DFT results

Formula & Space group & Method & Average volume per atom [Å^3/atom] \\
\hline
Mg$_2$CuSn & F-43m & r2SCAN+rVV10 & 18.9 \\